DFT results

With GW (G0W0 from r²SCAN), we obtain for seleninyl difluoride (space group Pca21) (at 4 GPa) a calculated smallest direct gap of 6.111 eV.